MgNiIr2 (space group Cm) by r²SCAN => interband contribution to ε_2 at 3 eV 16, interband contribution to ε_2 at 5 eV 6.4
cubic TiNiPtGa (space group F-43m, No. 216) by r²SCAN => interband contribution to ε_2 at 3 eV 20, interband contribution to ε_2 at 5 eV 9.9
tetragonal Fe2Rh5Pd (space group I4/mmm, No. 139) by r²SCAN => interband contribution to ε_2 at 0.5 eV 113, interband contribution to ε_2 at 0.75 eV 77, interband contribution to ε_2 at 1 eV 65, interband contribution to ε_2 at 1.25 eV 56, interband contribution to ε_2 at 1.5 eV 50, interband contribution to ε_2 at 2 eV 40
orthorhombic LaCeVN4 (space group Cmcm, No. 63) by r²SCAN => interband contribution to ε_2 at 3 eV 11, interband contribution to ε_2 at 5 eV 6.7
cubic HfNi4Cu (space group F-43m, No. 216) by r²SCAN => interband contribution to ε_2 at 0.5 eV 54, interband contribution to ε_2 at 0.75 eV 90, interband contribution to ε_2 at 1 eV 50, interband contribution to ε_2 at 1.25 eV 44, interband contribution to ε_2 at 1.5 eV 40, interband contribution to ε_2 at 2 eV 23
Ti5Nb5P6 (space group Amm2) by r²SCAN => interband contribution to ε_2 at 3 eV 17, interband contribution to ε_2 at 5 eV 11
orthorhombic Y2Mg3In4 (space group Cmce, No. 64) by r²SCAN => interband contribution to ε_2 at 0.5 eV 87, interband contribution to ε_2 at 0.75 eV 46, interband contribution to ε_2 at 1 eV 42, interband contribution to ε_2 at 1.25 eV 38, interband contribution to ε_2 at 1.5 eV 30, interband contribution to ε_2 at 2 eV 22
orthorhombic RuCuZn3 (space group Cmcm, No. 63) by r²SCAN => interband contribution to ε_2 at 3 eV 13, interband contribution to ε_2 at 5 eV 8.6